According to transition-state theory on r²SCAN+rVV10, the reaction [C2H3O2]* + Mo(cht)(CO)3 → [C2H3O2]Mo(cht)(CO)2* + CO (Mo(cht)(CO)3 = tricarbonyl(cycloheptatriene)molybdenum) at a full inhibitor layer of acetic acid (bound by AcOH + NH2* → C2H3O2* + NH3; 4.3 per nm²) on amorphous Si₃N₄ with 4.3×10¹⁴ cm⁻² NH₂ and 4.3×10¹⁴ cm⁻² NH (cell footprint 1.16 nm², gas pressure set to 10 Pa) (remark: not checked against measurements; its edge-sharing tetrahedra may be unusually reactive; one patch of a glass that a learned potential made; the slab has a lower form; with estimated vibrations) has an Arrhenius desorption energy E_des of the gaseous product, T = 250 °C of 0.17 eV, a log10 of the product desorption prefactor in s⁻¹ (250 °C) of 14.6 and a common logarithm of k_des in s⁻¹ for the volatile product at 250 °C of 13.0.
According to r2SCAN, the (224̄3) TB in MoP (WC structure) has a d_min(Mo-Mo) of 2.73 Å, a shortest molybdenum-phosphorus distance of 2.36 Å and a d_min(P-P) of 2.42 Å.
At the RPBE//r²SCAN+rVV10 level, the reaction Sn* + F* + HCl(g) → SnCl* + HF(g) at a top Sn atom (originally bonded to 6 F) on (001) SnF₄ (surface unit cell of 1.65 nm²) (remark: not checked against measurements) shows a ΔE of ligand uptake of -0.20 eV.
According to r²SCAN+rVV10 on rescaled PBEsol geometries, the [001]-oriented step edge on the (110) face of intermetallic RuAl (Pm3̄m) ((430) vicinal, 14.7 Å terraces, step height 1 layer, no reconstruction, 2nd-lowest-energy edge termination (PBEsol, midpoint μ), min. CN = 8 at Ru, Al deficit 0.5 atoms/period vs bulk + terraces) (remark: this method missed its lab check; run without spin, though a magnetic state lies lower; the unreconstructed terrace may be unstable against steps) has a step formation energy per period at chemical potentials midway between the elemental limits of 1305 meV, an E_step per unit length (μ midway between the pure-element limits) of 437.9 meV/Å, a ruthenium-rich step-edge formation energy per repeat (μ_Ru at its pure-element value) of 955 meV and an aluminum-rich step-edge formation energy per repeat (μ_Al at its pure-element value) of 1655 meV.
According to HSE06 + transition-state theory with r²SCAN prefactors, an O vacancy in amorphous InGaZnO4 (cooled at 3 K/ps) (168-atom sample no. 7) (remark: a learned potential made the glass; not checked against measurements) has an effective activation energy of defect diffusion, charge state +2, 100 to 400 °C of 1.33 eV and a log10 D_0 (cm²/s), q = +2, 100–400 °C of -2.6.
According to PBEsol, the band of the Mo-C stretch of C bonded to Mo and O (the lower in wavenumber of 2 such; one mode per cell) at the reacting site after the step Mo(CO)6 → Mo(CO)5* + CO on α-cristobalite SiO₂(101) slab bearing 4.9 single silanols (≡Si-OH) per square nanometer of surface (1.6 nm² supercell) (remark: not checked against measurements; the product may have lower forms; rough, from few k-points) has an IR intensity per cell summed over both in-plane directions of 13 km/mol.
According to B3LYP-D4/C-PCM, the second transition state in the aqueous cleavage of the Ga-O bond of Ga(OH)2(H2O)-OSn(OH)3 (a cluster model of an oxide of In, Ga, Zn or Sn, such as IGZO or ITO) by oxalic acid (3 further explicit waters, etchant at 1 mol/L, a path on which the metal first binds the new group; at this point: Ga-O forms) has a Ga–O distance to the leaving group of 1.931 Å, an imaginary frequency (absolute value) of 71 1/cm, a gallium–oxygen separation along the forming bond of 2.834 Å and an angle θ between the incipient bond and the bond to the leaving group (LG) of 76 deg.
According to HSE06+rVV10 on r²SCAN+rVV10 geometries, one Na atom on free-standing pristine monolayer 1H-MoS₂, at 2% biaxial tension (remark: the same calculation in r2SCAN+rVV10 missed its lab check) has a binding strength at the deepest site, measured from the isolated atom (positive if bound) of 1.83 eV and a relative energy of the permeation transition state (reference: isolated atom) of 4.71 eV.
According to a collision-limit estimate on CCSD(T)//PBE0-D3(BJ), the gas-phase reaction AlMe2(Me-amd) → AlMe(Me-amd) + Me (Me-amd: N,N'-dimethylacetamidinato) (remark: not checked against measurements) has a maximum possible log10 k∞ at 200 °C, k∞ in s⁻¹ of -20.6, a maximum possible log10 k∞ at 300 °C, k∞ in s⁻¹ of -13.7 and a maximum possible log10 k∞ at 400 °C, k∞ in s⁻¹ of -9.0.
According to r2SCAN, In₂O₃ (cubic, Ia-3) with a substitutional Zr content of 9.5×10²⁰/cm³ (3.12% of In lattice sites) (dopants: neutral and periodic, site neighbors: 6 O, lattice: undoped r2SCAN, site symmetry: 2, SOC: off) (remark: the same calculation in HSE06 missed its lab check; another form is close in energy, and other methods may prefer it) has an E_F − E_V of 2.909 eV, an upward shift of the absorption onset energy of 1.276 eV, an electron optical effective mass of 0.399 m_0 and a plasma energy E_p without background dielectric screening of 1.82 eV.
According to PBE0-D3(BJ), the gas-phase reaction PMe2Br → PMe2 + Br has a R(P-Br_LG) in the reactant, LG = leaving group of 2.245 Å, a Wiberg-Mayer bond order to the leaving group (total) of 0.90, a compliance-based force constant of the bond that breaks of 200 N/m, a total Bader charge of the departing ligand in the reactant complex of -0.44 e and a D_e to unrelaxed fragments of 313 kJ mol⁻¹.
According to HSE06, Asᵢ in Si (in the lowest-energy configuration along its migration path) (remark: the same calculation in r2SCAN missed its lab check) has a P_min (q = -1, E_F at VBM), lowest principal value of the elastic dipole tensor P_ij (P > 0 for expansion) of 3.0 eV, an intermediate principal value of the elastic dipole tensor (positive = expansive) for charge state -1, Fermi level at the VBM of 6.0 eV and a largest principal value of the elastic dipole tensor in charge state -1 with the Fermi level at the VBM (positive for lattice expansion) of 24.0 eV.
At the r2SCAN level, ZrO₂:Si (12.5 cat%) in the monoclinic P21/c phase (stress-free, Zr₂₈Si₄O₆₄ SQS supercell, one configuration) (remark: not checked against measurements; the monoclinic phase is strongly distorted; a more distorted form of the stress-free monoclinic phase is lower) shows a mean optical dielectric constant of 4.68.
At the HSE06 level, interstitial H in amorphous In-Ga-Zn oxide (In:Ga:Zn = 1:1:2) (162-atom sample no. 3) (remark: a learned potential made the glass; not checked against measurements; the RPA puts such levels lower in energy) shows a position of the (+1/-1) defect level below the bottom of the conduction band (energetically most favourable site for each charge, hydride centres only at -1) of -0.95 eV and a depth of the thermodynamic transition level ε(+1/-1) below the CBM, using the most stable site for each charge of -0.74 eV.
According to ωB97M-V//ωB97X-D3(BJ), gaseous BF3(NH3) (name: amminetrifluoroboron) (remark: not checked against measurements; unsure, as CCSD(T) disagrees) has a vertical ionization energy of 13.19 eV.
At the transition-state theory on r²SCAN+rVV10 level, the reaction Hf(NMe2)4 → C8H23HfN4* + H* (by C-H scission; Hf(NMe2)4 = tetrakis(dimethylamido)hafnium) at a full inhibitor layer of pyrrole (bound by pyrrole → C4H4N* + ½ H2; 4.0 per nm²), less one molecule per cell, on bare Cu(111) (1.48 nm² cell, gas at 10 Pa) (remark: not checked against measurements; assumes that the H is carried off; with estimated vibrations) shows a base-10 logarithm of the per-site net rate in s⁻¹ at 150 °C, assuming no competing reactions of -1.7, a base-10 logarithm of the per-site net rate in s⁻¹ at 250 °C, assuming no competing reactions of -2.4 and a base-10 logarithm of the per-site net rate in s⁻¹ at 350 °C, assuming no competing reactions of -2.9.
According to transition-state theory on ωB97M-V//r²SCAN+rVV10, the reaction [C4H12NSi]H* + HfCl4 → [C4H12NSi]HfCl3* + HCl at a full inhibitor layer of bis(dimethylamino)dimethylsilane (bound by SiMe2(NMe2)2 + 2 H* → SiC4H13N* + C2H7N; 2.0 per nm²) on amorphous WO₃ with 4.1 OH/nm² (model of the native oxide on W) (cell footprint 1.46 nm², gas pressure set to 10 Pa) (remark: not checked against measurements; from a constrained structure, not a true saddle; one patch of a glass that a learned potential made; other bonds change too; the products lie above the transition state; the reference layer relaxed to a lower form; with estimated vibrations) has an Arrhenius activation energy for reaction from the adsorbed state (250 °C) of 1.36 eV, a log10 of the first-order rate constant for reaction of the adsorbed species, in s⁻¹, at 250 °C of 0.0 and a log10 of the reactive sticking probability at 250 °C of -5.3.
According to r2SCAN, Ta at the coincidence interface of Ru(0001) with Ta-terminated WC-type TaN(0001) (one solute atom per 1.01 nm², matched at 16:13 surface cells, rotated by 13.9°, TaN strained by 2.2% and 2.2%) (remark: not checked against measurements; an idealized interface, with no sites tried inside the TaN) has a solute binding energy at the most stable site relative to a substitutional site in bulk Ru, negative if bound of -0.21 eV.
At the r²SCAN with semicore states level, a Zn atom (bonded to 4 O at 1.92 to 2.05 Å) (the higher in coupling of 2 such) in amorphous In-Zn-O with In:Zn = 1:3 (pristine structure from quench run 2) (remark: such values missed their lab check; a learned potential made the glass) shows a ⁶⁷Zn C_Q of 20.9 MHz.
According to B2GP-PLYP-D3(BJ)//ωB97X-D3(BJ), the gas-phase ion-pair formation e⁻ + SnH3Et → SnH2Et⁺ + H⁻ + e⁻ (remark: not checked against measurements) has a thermodynamic threshold energy at 0 K of 9.58 eV.
At the r²SCAN on r²SCAN+rVV10 geometries level, a surface Hf atom (bonded to 6 O, and to C of the adsorbate; 1.5 Å below the adsorbate-free surface's top heavy atom; one of 2 alike) beside intact adsorbed MgCp2 on hydroxylated monoclinic HfO2(-111), with 2.3 terminal OH and 2.3 bridging OH per nm² (coverage 0.76 per nm²) (remark: partly dissociated, with a bond stretched by over 18%) shows an atoms-in-molecules (AIM) charge on Hf in the ground state of 2.62 e and an atoms-in-molecules (AIM) charge on Hf with the core vacancy present and its charge counted of 2.69 e.
According to r2SCAN, Liᵢ in monoclinic Ga₂O₃ (charge +1, atom: O with 1 Li at 1.75 Å and 3 Ga at 1.89 to 1.99 Å, 1.8 Å from the defect) has a QTAIM atomic charge of O in the ground state of -1.35 e and an O Bader charge variation ΔQ with respect to the perfect lattice of -0.05 e.
According to PBEsol ΔSCF on r²SCAN+rVV10 geometries, a C atom (bonded to 3 H and Si; one of 3 alike) of intact adsorbed SiMe3(NMe2) on bare (001) surface of C54-TiSi₂ (adsorbate coverage of 0.64 per nm²) (remark: not checked against measurements; the thin slab distorts; the surface is metastable, as it has a lower form; a bond of the surface opens; the hole is probably overscreened in this small cell; a charge-transfer final state, so the main line may lie higher) has a shift in carbon 1s binding energy, after adding the work function of the surface without adsorbate, from that of C bonded to 3 H and one Si in N,N-dimethyltrimethylsilylamine vapour of -0.36 eV.
According to r²SCAN+rVV10, tetragonal (P42/nmc) HfO2 with Al on 12.5% of the cation sites and compensating vacancies on 3.12% of the O sites (stress-free, one quasi-random Hf28Al4O62 cell) (remark: this method missed its lab check; a more distorted form of the stress-free polar phase is lower; the tetragonal cell is distorted, and is tetragonal only on average) has a ΔE relative to the polar Pca2_1 phase of -47.4 meV per formula unit.